First-principles data

- Ag₂AsBaCaP (space group C2/m, monoclinic): optB86b-vdW (remark: doubtful: it includes the strain energy of another functional's geometry) ΔH_mix relative to BaCaAg₂As₂ (P3̄m1) and BaCaAg₂P₂ (P3̄m1) 1.925 meV per atom